DFT results

rev-vdW-DF2//r²SCAN+rVV10 run on bare Ru(0001), (1-ethyl-1,4-cyclohexadiene)(ethylbenzene)ruthenium adsorbed on a full inhibitor layer of aniline (bound by aniline → C6H6N* + ½ H2; 1.9 per nm²), 1.57 nm² cell (remark: not checked against measurements) finished: energy change on adsorption of the intact molecule (negative if bound) = -0.94 eV
ωB97X-D3(BJ) run on gaseous ZnH(NEtMe)⁺, doublet, cation of: (ethylmethylamido)hydridozinc finished: Zn partial atomic charge (Hirshfeld) = 0.59 e, Hirshfeld charge on the terminal H atom bonded to the central Zn = -0.09 e, stockholder (Hirshfeld) charge on the ethyl(methyl)amido ligand = 0.50 e, Hirshfeld atomic spin population of zinc = 0.04, Hirshfeld spin population on the terminal H atom bonded to the central Zn = -0.01, sum of Hirshfeld atomic spin populations over the ethylmethylamido ligand = 0.96
PBEsol run on amorphous solid Ru65B35, melt-quenched (remark: a learned potential made the glass) finished: electronic DOS N(ε_F) per atom = 0.74 states/(eV atom)
r²SCAN+rVV10//rev-vdW-DF2 run on reaction ScI* → Sc* + I* on Al/Sc-terminated Al3Sc(111) precovered with 13.8 Al per nm², 1.16 nm² cell (remark: the same calculation in rev-vdW-DF2 missed its lab check on clean surfaces' barriers; the saddle has no imaginary mode on a rigid slab) finished: activation energy from the adsorbed reactant = 1.15 eV, reverse barrier height, E_b,rev, from products at infinite separation on the surface = 0.03 eV
transition-state theory on ωB97M-V//r²SCAN+rVV10 run on amorphous SiO2 with 4.1 OH/nm², reaction O-H* + Si(nPr)Cl3 → O-SiCl3* + C3H8 (first ligand exchange), 1.45 nm² cell (remark: r2SCAN+rVV10 missed its lab check on barriers; one patch of a glass that a learned potential made) finished: lg(k/s⁻¹), adsorbed state → TS, at 300 °C = -7.0, lg(k/s⁻¹), adsorbed state → TS, at 400 °C = -4.2
r²SCAN run on InGaZnO4 (amorphous, quench rate = 270 K/ps), O atom (bonded to 3 In at 2.09 to 2.23 Å), defect-free, quenched sample 4 (remark: such values missed their lab check; a learned potential made the glass) finished: C_Q(¹⁷O) = 3.67 MHz, η_Q = 0.29
r²SCAN-D4//ωB97X-D3(BJ) run on fragmentation of an isolated Mo(CO)5(OH2) molecule into Mo(CO)4(OH2)⁻ and CO upon electron attachment (remark: not checked against measurements) finished: reaction threshold energy from thermochemistry at 0 K = 0.23 eV
HSE06 run on V_O defect in a stack of m-HfO2(010) sandwiched between TiN(001) electrodes, with added O at an areal density of 7.5 nm⁻², 7.0 Å from the electrode's outer plane at interface 2, in the monoclinic HfO2, at a site bonded to 4 Hf, 9.4×10¹³ per cm² (remark: one site in one model; only metastable here) finished: defect charge state q at the Fermi level of the electrode = 0.00 e, electrons donated by the defect to the electrode (Bader) = -0.01, smallest Hf-Hf separation across the vacancy = 3.35 Å
r²SCAN+rVV10 run on two-layer heterojunction with MoS2 above and polar α-In2Se3 below, √7×√7 on 2×2 cells, rotated by 19°, the polar layer strained to fit, the polar layer's dipole away from MoS2, which lies on its sixfold side (remark: not checked against measurements) finished: top of the MoS2 valence band referred to the vacuum level under the polar layer = -4.967 eV, CB offset of MoS2 measured from the polar layer's CB edge = 1.317 eV, conduction-band minimum (CBM) energy of MoS2, with the vacuum level below the polar layer set to zero = -3.200 eV
r²SCAN+rVV10 run on H2O adsorbed on bare anatase TiO2(001), coverage 0.78 per nm², reacted: split into OH (on Ti) and H (on O), 1 O-H bond opened (remark: the real surface's reconstruction is left out) finished: total Bader charge of the atoms originally in the adsorbate = 0.08 e, E_vac(after adsorption) − E_vac(before adsorption) = 0.04 eV
r²SCAN-D4/SMD//B3LYP-D4 run on aqueous cleavage of the Si-O bond of SiF2-O in the ring SiF2O(SiH2O)3 (a cluster model of SiO2) by HF2⁻, 3 further explicit waters, etchant at 1 mol/L, associative path (remark: this method missed its lab check) finished: Gibbs free energy change at 25 °C on going from the separated reactants to transition state 4 (breaking of the Si-O bond) = -0.6 kJ/mol, product-complex free energy at 25 °C, referenced to the free reactants = -20.7 kJ/mol
r²SCAN+rVV10//rev-vdW-DF2 run on cyclopentadienyl adsorbates on molybdenum (111), 1.55 nm² cell (remark: not checked against measurements; at best metastable in rev-vdW-DF2; a forced packing, past saturation) finished: mean energy of formation per adsorbate from CH4(g) and H2(g) at 5.8 per nm² = 5.87 eV
HSE06 run on V_O–2H complex near the interface of a-Al2O3 on a-InGaZn4O7, 0.7 Å into the amorphous Al2O3 from interface 1 (remark: one site in one model; this method missed its lab check) finished: isotropic 17O hyperfine splitting constant of the atom bearing the most spin density, in the +1 charge state = -47.9 MHz
ωB97X-D3(BJ) run on gaseous SeMe(SiH3), name: methyl(silyl)selenium finished: interatomic distance d(Se-C) = 1.955 Å, interatomic distance d(Se-Si) = 2.255 Å, C–Se–Si valence angle = 95 degrees
HSE06-D3(BJ)//r²SCAN+rVV10 run on amorphous Al2O3 with 7.2 OH/nm², reaction O-H* + EtI → O-C2H5* + HI (EtI = iodoethane), 1.11 nm² cell (remark: r2SCAN+rVV10 missed its lab check on barriers; one patch of a glass that a learned potential made; other bonds change too; the slab has a lower form) finished: barrier height measured from the adsorbed state = 0.92 eV, apparent barrier (transition state vs. separated reactants) = 0.15 eV, largest on-path barrier, referenced to a local minimum along the path = 1.13 eV
harmonic transition-state theory on optB88-vdW//rev-vdW-DF2 run on dissociation step *CH3C(CH2)NC(CH3)N → *CH3C(CH2)N + *CH3CN on the (111) facet of Cu (remark: the same calculation in rev-vdW-DF2 missed its lab check on barriers) finished: log10(k_1/s⁻¹), forward step, T = 200 °C = 1.4, log10(k_1/s⁻¹), forward step, T = 300 °C = 3.5, log10(k_1/s⁻¹), forward step, T = 400 °C = 5.0, log10(k_rev/s⁻¹) at 300 °C, per site at unit coverages = 7.3
PBE0-D3(BJ)//ωB97X-D3(BJ) run on gas-phase dissociation Ru(EtCp)(dmpd) → Ru(dmpd) + EtCp, dmpd: 2,4-dimethylpentadienyl (remark: not checked against measurements) finished: 0 K bond dissociation energy = 5.26 eV
ωB97M-V//ωB97X-D3(BJ) run on gas-phase dipolar dissociation e⁻ + Fe(C2H4)(CO)4 → Fe(CO)4⁻ + C2H4⁺ + e⁻ (remark: not checked against measurements; the double hybrid and the other functionals disagree) finished: reaction threshold energy from thermochemistry at 0 K = 9.42 eV
PBEsol run on S-MgCuAl2 (remark: not checked against measurements) finished: Sharvin conductance per unit area through the (001) plane = 0.679 ×10¹⁵ S/m², Sharvin conductance per unit area through the (100) plane = 0.629 ×10¹⁵ S/m², Sharvin conductance per unit area through the (010) plane = 0.497 ×10¹⁵ S/m², Sharvin conductance per unit area through the (110) plane = 0.627 ×10¹⁵ S/m², Sharvin conductance per unit area through the (101) plane = 0.679 ×10¹⁵ S/m², Sharvin conductance per unit area through the (011) plane = 0.650 ×10¹⁵ S/m²
LAK + Boltzmann transport run on Al-terminated C15 Al2Ca(100) with a flat, clean surface, primitive surface cell (remark: the same calculation in r2SCAN missed its lab check on pure metals) finished: surface diffuseness 1 − p (0 = fully specular) = 0.466, resistivity size-effect coefficient per surface, Δρ × t, thick-film limit, average over current directions = 11.08 μΩ cm nm, product of film thickness and extra resistivity from each surface of a thick film, along the less resistive of two surface axes at right angles = 6.05 μΩ cm nm, thick-film (ρ − ρ_bulk)·d per surface for current along the more resistive of two perpendicular in-plane axes = 16.09 μΩ cm nm, diffuse fraction (1 − p) for the unrelaxed atomic positions, 0 for mirror-like reflection = 0.484, excess resistivity × film thickness per surface, thick-film limit, assuming completely diffuse surface scattering = 23.80 μΩ cm nm
LC-ωPBE-D3(BJ)/SMD//B3LYP-D4 run on wet-etch step in which aqueous HF2⁻ breaks the Si-Ge bond of the SiGe cluster model Si(GeH3)2(OH)-GeH3, 3 further explicit waters, etchant at 1 mol/L, associative path (remark: this method missed its lab check; in ωB97M-V/SMD it lies below a neighboring minimum, so is no barrier from that side) finished: Gibbs free energy of TS3 (H transfer) relative to the separated reactants at 25 °C = 81.6 kJ/mol
B2GP-PLYP-D3(BJ)//ωB97X-D3(BJ) run on gas-phase dissociative ionization e⁻ + NMe → N⁺ + CH3 + 2 e⁻ (remark: not checked against measurements) finished: reaction threshold energy from thermochemistry at 0 K = 17.57 eV
ωB97M-V without VV10//ωB97X-D3(BJ) run on gaseous PdO(OH), name: hydroxooxopalladium finished: permanent electric dipole moment = 1.28 D
PBEsol run on polar orthorhombic (Pca21) Hf0.5Zr0.5O2 with Yb on 18.8% of the cation sites and compensating vacancies on 4.69% of the O sites, stress-free, one quasi-random Hf13Zr13Yb6O61 cell (remark: not checked against measurements; the polar phase is strongly distorted) finished: cell parameter a = 5.231 Å, lattice constant b = 5.078 Å, unit-cell edge c = 5.119 Å